| Formula | Symmetry | Functional | Result |
|---|---|---|---|
| C34H20CaO8 | P-1 | r²SCAN+rVV10 | field gradient Vzz (Ca) -1.48 ×10²¹ V/m²; field gradient's asymmetry (Ca) 0.67; quadrupole coupling size (Ca) 1.46 MHz; highest NQR line (Ca) 0.297 MHz |
| Zn5TeSe4 | I-4m2 | r²SCAN shifted to the HSE06 gap | calculated onset above band gap 0.08 eV; onset of direct absorption at 10 per μm 3.50 eV; direct absorption at 589 nm 0.65 per μm; efficiency of an ideal solar cell 0.5 μm thick by direct absorption 18.5 % |